Simulation summary

Crystal & Space group & Method & Line resistivity at 8 nm linewidth and 300 K (square cross-section, r2SCAN) [μΩ·cm] \\
\hline
Li-Mg-Pd-Sn compound LiMgPdSn & #216 & r2SCAN & 20.6 \\